First-principles data

We ran r2SCAN on orthorhombic Al2 O5 Sn1 (Cmcm) and found that its total magnetic moment per atom is 0.00 μB/atom.
When orthorhombic Ge1 Sn1 Tb1 (Cmcm) is calculated with r²SCAN+rVV10 (remark: 4f moments left out), the total magnetic moment per atom is 0.00 μB/atom.